* hydroxylated α-cristobalite SiO₂(101) with 4.9 single silanols per nm², reaction O-HfBr3* + H2S → O-HfBr2(SH)* + HBr (co-reactant's ligand exchange; following O-H* + HfBr4 → O-HfBr3* + HBr; the grafted Hf is bonded to one O and one OH of the surface), 1.63 nm² surface cell: HSE06-D3(BJ)//r2SCAN+rVV10 (remark: r2SCAN+rVV10 missed its lab check on barriers) activation energy from the adsorbed state 0.99 eV, E_TS − E(separated reactants) 0.47 eV, reverse activation energy from the adsorbed products 0.19 eV, overall reaction barrier, maximum energy rise from any state to a subsequent state, including product desorption 1.19 eV
* dimerized Si(100)-(2×1) surface saturated with one H atom per dimer atom, reaction MoO2Cl2 → MoOCl2* + O*, 1.18 nm² supercell: rev-vdW-DF2//r2SCAN+rVV10 (remark: r2SCAN+rVV10 missed its lab check on barriers; a lower, reacted state exists; a spin crossing wasn't calculated; a structure isn't fully relaxed; the path was followed in a higher electronic state) activation barrier from the adsorbed state 1.09 eV
* (0001) face of beta-Si₃N₄ carrying 6.0 NH₂ and 6.0 NH groups per square nanometer, etch step (*N)2(*NH)GeF + HF(g) + H2O(g) → (*N)2GeF2···*NH2 + H2O(g) (HF adding across the Ge-N back bond (to *NH), with H2O as the proton's relay; Ge in place of the reacting Si atom), 1.50 nm² surface cell: RPBE//r2SCAN+rVV10 (remark: r2SCAN+rVV10 missed its lab check on barriers) activation energy from the adsorbed state 1.47 eV, energy of the transition state with respect to the infinitely separated reactants 0.85 eV, reverse activation energy relative to the adsorbed products 0.60 eV, effective barrier (largest energy rise from an earlier to a later state along the pathway, including desorption) 1.47 eV